First-principles data

formula & symmetry & functional & ΔE_mix vs. Pm Ta3NbO10 and Pm NbV3O10 [meV per atom] \\
\hline
TaNbV2O10 & Pm & r²SCAN & 15.06 \\